r²SCAN gives Al2W5 [R-3m] (remark: without LO-TO splitting) a highest phonon wavenumber at q = 0 (without LO–TO splitting) of 324 cm-1.
sX-LDA predicts that As2 Mg1 Sn2 [Cmc2₁] has a calculated bandgap energy of 0.00 eV.
r²SCAN gives Hf1 Ru1 Zr1 [I4mm] a density of 10.95 g/cm³, an average nearest-neighbor distance of 2.805 Å, an a-axis lattice constant of 3.265 Å, a c-axis lattice parameter of 10.55 Å and a mean distance d_avg of the 13 nearest atoms from the Hf site of 3.064 Å.
r²SCAN gives Mg1 Sc1 Ti1 [P4/nmm] (lattice parameters set to MgScZr values) a near-Fermi-level density of states (DOS, window half-width ≈ 0.2 eV) of 1.351 states/eV per atom, a direction-averaged ω_p of 3.026 eV, an intraband plasma energy for polarisation parallel to the basal plane of 3.426 eV, an intraband plasma frequency ω_p (E ∥ c) of 1.996 eV, a bulk resistivity × MFP, directional mean of 15.73 10⁻¹⁶ Ω m² and a ρλ figure of merit for basal-plane transport of 12.41 10⁻¹⁶ Ω m².
GGA-PBEsol predicts that Au1 Sb1 Sn1 [P3m1] has a Θ_D (elastic) of 157.1 K.
MEAM (force field) predicts that L12 FePd₃ [Pm3̄m] ((110) plane strained biaxially by +4.5%) has a V/N of 15.0 Å³ per atom.
LDA predicts that Ge2 La1 Mn1 Pd1 [I4̄m2] has a V/N of 18.1 Å³ per atom.
MACE-MPA-0 (machine-learned potential) gives Ge1 Mn1 Rh1 Ti1 [F4̄3m] ((001) plane strained biaxially by +0.8%) a ΔE vs. the undeformed cell of 1.145 meV/atom and a mean in-plane stress σ_∥ (positive = tensile) of 1.655 GPa.